Crystal, Case, Theory, Remark, Result
amorphous SiO₂ with 4.1 OH/nm², "reaction O-[C3H9Si]* + LaCp3 → O-La(C5H5)2* + [C3H9Si]C5H5 (LaCp3 = tris(cyclopentadienyl)lanthanum) at a full inhibitor layer of (dimethylamino)trimethylsilane (bound by SiMe3(NMe2) + H* → SiC3H9* + C2H7N; 2.8 per nm²), 10 Pa gas pressure, 1.45 nm² cell", transition-state theory on HSE06-D3(BJ)//r2SCAN+rVV10, "not checked against measurements; a higher saddle may lie on the way; from a constrained structure, not a true saddle; one patch of a glass that a learned potential made; the slab has a lower form; the true top may be higher; with estimated vibrations", "log10 of the net rate per site in s⁻¹, ignoring competing reactions (150 °C) -22.2; log10 of the net rate per site in s⁻¹, ignoring competing reactions (250 °C) -18.3; log10 of the net rate per site in s⁻¹, ignoring competing reactions (350 °C) -15.6"
bare Cu(111), "reaction AlHMe2 → AlMe2* + H* (AlHMe2 = hydridodimethylaluminium) at a full inhibitor layer of aniline (bound by aniline → C6H6N* + ½ H2; 5.4 per nm²), 1.48 nm² cell, gas at 10 Pa", transition-state theory on optB88-vdW//r2SCAN+rVV10, "not checked against measurements; a lower path may exist; an inhibitor lifts off the surface, over an unknown barrier; assumes that the H is carried off; from a constrained structure, not a true saddle; includes a rearrangement of the surface; other bonds change too; the inhibitors move aside, over an unknown barrier; the top may be a constrained point on the way into the layer; with estimated vibrations", "log10 of the net rate per site in s⁻¹, ignoring competing reactions (150 °C) -0.6; log10 of the net rate per site in s⁻¹, ignoring competing reactions (250 °C) -0.3; log10 of the net rate per site in s⁻¹, ignoring competing reactions (350 °C) 0.0"
clean W(110), "reaction ZrCp(NMe2)3 → C11H22N3Zr* + H* (by C-H scission; ZrCp(NMe2)3 = (cyclopentadienyl)tris(dimethylamido)zirconium) at a full inhibitor layer of butanethiol (bound by BuSH → C4H9S* + ½ H2; 6.1 per nm²), 10 Pa gas pressure, 1.48 nm² cell", transition-state theory on optB88-vdW//r2SCAN+rVV10, "not checked against measurements; from a constrained structure, not a true saddle; the final products' energy is unknown; with estimated vibrations", "log10 of the net rate per site in s⁻¹, ignoring competing reactions (150 °C) -81.9; log10 of the net rate per site in s⁻¹, ignoring competing reactions (250 °C) -67.6; log10 of the net rate per site in s⁻¹, ignoring competing reactions (350 °C) -57.9"
amorphous HfO2 with 6.7 OH per nm², "reaction ZnEt2 → ZnEt* + Et* (ZnEt2 = diethylzinc), 1.19 nm² cell, gas at 10 Pa", transition-state theory on ωB97M-V//r2SCAN+rVV10, "r2SCAN+rVV10 missed its lab check on sticking probabilities; one patch of a glass that a learned potential made; the product can fall back, so it assumes a further step that takes 1 s; with estimated vibrations", "log10 of the net rate per site in s⁻¹, ignoring competing reactions (150 °C) -5.1; log10 of the net rate per site in s⁻¹, ignoring competing reactions (250 °C) -6.9; log10 of the net rate per site in s⁻¹, ignoring competing reactions (350 °C) -8.0; log10 of the net rate per site in s⁻¹, ignoring competing reactions (450 °C) -8.9"
amorphous Al₂O₃ with 7.2 OH/nm², "reaction MoCl5 → MoCl4* + Cl* at a full inhibitor layer of benzoic acid (bound by PhCOOH + OH* → C7H5O2* + H2O; 4.5 per nm²), less one molecule per cell,, 10 Pa gas pressure, 1.11 nm² cell", transition-state theory on HSE06-D3(BJ)//r2SCAN+rVV10, "not checked against measurements; a product has no bond to the surface, and might desorb; a surface atom is drawn up, over an unknown barrier; from a constrained structure, not a true saddle; one patch of a glass that a learned potential made; the product can fall back, so it assumes a further step that takes 1 s; the slab has a lower form; with estimated vibrations", "log10 of the net rate per site in s⁻¹, ignoring competing reactions (250 °C) -7.7; log10 of the net rate per site in s⁻¹, ignoring competing reactions (400 °C) -6.6; log10 of the net rate per site in s⁻¹, ignoring competing reactions (550 °C) -7.3"
amorphous Si3N4 with 4.3 F and 4.3 NH per nm², "reaction N-H* + Ru(dmbd)(CO)3 → N-Ru(CO)3(dmbd·H)* (Ru(dmbd)(CO)3 = tricarbonyl(2,3-dimethylbutadiene)ruthenium), 1.16 nm² cell, gas at 10 Pa", transition-state theory on rev-vdW-DF2//r2SCAN+rVV10, "this method missed its lab check on sticking probabilities; its edge-sharing tetrahedra may be unusually reactive; one patch of a glass that a learned potential made; the product can fall back, so it assumes a further step that takes 1 s; the slab has a lower form; with estimated vibrations", "log10 of the net rate per site in s⁻¹, ignoring competing reactions (150 °C) -16.2; log10 of the net rate per site in s⁻¹, ignoring competing reactions (250 °C) -14.9; log10 of the net rate per site in s⁻¹, ignoring competing reactions (350 °C) -15.0; log10 of the net rate per site in s⁻¹, ignoring competing reactions (450 °C) -15.0"
TiN(100) (clean surface), "reaction Ru(tmm)(CO)3 → Ru(tmm)(CO)2* + CO* (Ru(tmm)(CO)3 = tricarbonyl(trimethylenemethane)ruthenium) at a full inhibitor layer of imidazole (bound by imidazole → C3H3N2* + ½ H2; 3.9 per nm²), 10 Pa gas pressure, 1.78 nm² cell", transition-state theory on r2SCAN+rVV10, "not checked against measurements; from a constrained structure, not a true saddle; other bonds change too; the inhibitors move aside, over an unknown barrier; the product can fall back, so it assumes a further step that takes 1 s; with estimated vibrations", "log10 of the net rate per site in s⁻¹, ignoring competing reactions (150 °C) -25.3; log10 of the net rate per site in s⁻¹, ignoring competing reactions (250 °C) -23.1; log10 of the net rate per site in s⁻¹, ignoring competing reactions (350 °C) -21.6"
clean Ru(0001), "reaction [C4H11O3Si]H* + Ru(EtCp)2 → [C4H11O3Si]Ru(EtCp)* + EtCpH (Ru(EtCp)2 = bis(ethylcyclopentadienyl)ruthenium) at a full inhibitor layer of butyltrihydroxysilane (bound by Si(nBu)(OH)3 → SiC4H11O3* + ½ H2; 5.1 per nm²), 10 Pa gas pressure, 1.57 nm² cell", transition-state theory on optB88-vdW//r2SCAN+rVV10, "not checked against measurements; from a constrained structure, not a true saddle; the final products' energy is unknown; with estimated vibrations", "log10 of the net rate per site in s⁻¹, ignoring competing reactions (150 °C) -49.2; log10 of the net rate per site in s⁻¹, ignoring competing reactions (250 °C) -40.1; log10 of the net rate per site in s⁻¹, ignoring competing reactions (350 °C) -33.9"
clean C54-TiSi₂(001) surface, "reaction C5H13O2Si* + H2O → C5H14O3Si + H* at a full inhibitor layer of trimethoxy(propyl)silane (bound by Si(nPr)(OMe)3 → SiC5H13O2* + CH3O*; 1.3 per nm²), 10 Pa gas pressure, 1.57 nm² cell", transition-state theory on optB88-vdW//r2SCAN+rVV10, r2SCAN+rVV10 missed its lab check on layers' densities and losses; a higher saddle may lie on the way; other bonds change too; the slab has a lower form; with estimated vibrations, "log10 of the net rate per site in s⁻¹, ignoring competing reactions (150 °C) -1.5; log10 of the net rate per site in s⁻¹, ignoring competing reactions (250 °C) 0.4; log10 of the net rate per site in s⁻¹, ignoring competing reactions (350 °C) 1.2; log10 of the net rate per site in s⁻¹, ignoring competing reactions (450 °C) 1.4"
"silicon (100) surface, 2×1 dimer reconstruction, with one hydrogen atom on each dimer atom", "reaction Si-H* + MoO2(acac)2 → Si-MoO2(acac)* + Hacac (MoO2(acac)2 = bis(acetylacetonato)dioxomolybdenum), 10 Pa gas pressure, 2.36 nm² cell", transition-state theory on optB88-vdW//r2SCAN+rVV10, r2SCAN+rVV10 missed its lab check on sticking probabilities; with estimated vibrations, "log10 of the net rate per site in s⁻¹, ignoring competing reactions (150 °C) -15.9; log10 of the net rate per site in s⁻¹, ignoring competing reactions (250 °C) -13.4; log10 of the net rate per site in s⁻¹, ignoring competing reactions (350 °C) -11.6; log10 of the net rate per site in s⁻¹, ignoring competing reactions (450 °C) -10.3"
hydroxylated w-ZnO(0001) with 5.6 bridging OH nm⁻², "reaction [C6H6N]* + HfCl4 → Cl* + [C6H6N]HfCl3 at a full inhibitor layer of aniline (bound by aniline + OH* → C6H6N* + H2O; 4.9 per nm²), less one molecule per cell,, 10 Pa gas pressure, 1.44 nm² cell", transition-state theory on r2SCAN+rVV10, "not checked against measurements; from a constrained structure, not a true saddle; in the adsorbed product the ligand only bridges to the surface; the constraint may raise the top; the polar slab has an unscreened field; with estimated vibrations", "log10 of the net rate per site in s⁻¹, ignoring competing reactions (150 °C) -7.2; log10 of the net rate per site in s⁻¹, ignoring competing reactions (250 °C) -6.0; log10 of the net rate per site in s⁻¹, ignoring competing reactions (350 °C) -5.2"
"hydroxylated monoclinic ZrO2(-111), with 4.5 bridging OH per nm²", "reaction O-[C5H13O2Si]* + MoCl5 → O-MoCl4* + [C5H13O2Si]Cl* at a full inhibitor layer of trimethoxy(propyl)silane (bound by Si(nPr)(OMe)3 + H* → SiC5H13O2* + CH4O; 2.3 per nm²), less one molecule per cell,, 1.33 nm² cell, gas at 10 Pa", transition-state theory on rev-vdW-DF2//r2SCAN+rVV10, "not checked against measurements; an unconfirmed saddle; other bonds change too; the product can fall back, so it assumes a further step that takes 1 s; with estimated vibrations", "log10 of the net rate per site in s⁻¹, ignoring competing reactions (250 °C) 3.1; log10 of the net rate per site in s⁻¹, ignoring competing reactions (400 °C) 1.5; log10 of the net rate per site in s⁻¹, ignoring competing reactions (550 °C) -1.2"
clean Mo(110), "reaction Mo(CO)6 → Mo(CO)6* (between the inhibitors) at a full inhibitor layer of C6H6 (bound by C6H6 → C6H5* + ½ H2; 2.6 per nm²), 10 Pa gas pressure, 1.54 nm² cell", transition-state theory on r2SCAN+rVV10, "not checked against measurements; from a constrained structure, not a true saddle; the inhibitors move aside, over an unknown barrier; the top is only an upper limit; the top may be a constrained point on the way into the layer; with estimated vibrations", "log10 of the net rate per site in s⁻¹, ignoring competing reactions (150 °C) -5.5; log10 of the net rate per site in s⁻¹, ignoring competing reactions (250 °C) -5.0; log10 of the net rate per site in s⁻¹, ignoring competing reactions (350 °C) -4.7"
bare Pt(111), "reaction Ru(tmm)(CO)3 → C7H5O3Ru* + H* (by C-H scission; Ru(tmm)(CO)3 = tricarbonyl(trimethylenemethane)ruthenium) at a full inhibitor layer of butylphosphonic acid (bound by BuPO3H2 → PC4H10O3* + ½ H2; 4.8 per nm²), less one molecule per cell,, 1.67 nm² cell, gas at 10 Pa", transition-state theory on rev-vdW-DF2//r2SCAN+rVV10, not checked against measurements; an unconfirmed saddle; the reference layer relaxed to a lower form; with estimated vibrations, "log10 of the net rate per site in s⁻¹, ignoring competing reactions (150 °C) -15.2; log10 of the net rate per site in s⁻¹, ignoring competing reactions (250 °C) -12.7; log10 of the net rate per site in s⁻¹, ignoring competing reactions (350 °C) -10.9"
"Si₀.₅Ge₀.₅(100) with OH on each dimer's Si and H on its Ge, on alternate sides of the row", "reaction O-H* + MoO2Cl2 → O-MoO2Cl* + HCl at a full inhibitor layer of (dimethylamino)trimethylsilane (bound by SiMe3(NMe2) + H* → SiC3H9* + C2H7N; 3.3 per nm²), less one molecule per cell,, 10 Pa gas pressure, 1.22 nm² cell", transition-state theory on optB88-vdW//r2SCAN+rVV10, not checked against measurements; one random arrangement of the alloy; with estimated vibrations, "log10 of the net rate per site in s⁻¹, ignoring competing reactions (250 °C) 1.6; log10 of the net rate per site in s⁻¹, ignoring competing reactions (400 °C) 1.0; log10 of the net rate per site in s⁻¹, ignoring competing reactions (550 °C) 0.7"
"amorphous TiO2 with 4.1 OH per nm², carrying the product of Ru(acac)2(CO)2 → Ru(acac)2(CO)* + CO", "reaction Ru(acac)2(CO)* + H2 → RuH(acac)(CO)* + Hacac, 10 Pa gas pressure, 1.46 nm² cell", transition-state theory on HSE06-D3(BJ)//r2SCAN+rVV10, not checked against measurements; one patch of a glass that a learned potential made, "log10 of the net rate per site in s⁻¹, ignoring competing reactions (150 °C) -9.0; log10 of the net rate per site in s⁻¹, ignoring competing reactions (250 °C) -6.9; log10 of the net rate per site in s⁻¹, ignoring competing reactions (350 °C) -5.5; log10 of the net rate per site in s⁻¹, ignoring competing reactions (450 °C) -4.5"